RuCo2Ni2Si10 (I4/mmm, tetragonal) | PBEsol | formation enthalpy -0.5 eV per atom